## SrMn₆O₁₂ in No. 12
r2SCAN+U results
field gradient Vzz (Sr): 9.52 ×10²¹ V/m²
field gradient's asymmetry (Sr): 0.40
quadrupole coupling size (Sr): 70.2 MHz
highest NQR line (Sr): 11.5 MHz

## Gd₂Cu(SO₄)₂(TeO₃)₂ in No. 2
r2SCAN+U results
field gradient Vzz (Gd): 6.36 ×10²¹ V/m²
field gradient's asymmetry (Gd): 0.82
quadrupole coupling size (Gd): 195 MHz
highest NQR line (Gd): 108 MHz
field gradient Vzz (Cu): -18.4 ×10²¹ V/m²
field gradient's asymmetry (Cu): 0.36